Computed values

[WC] (001)-oriented Sc4In2O surface in I4/mmm, No. 139, film thickness 7.5 Å: work function = 3.56 eV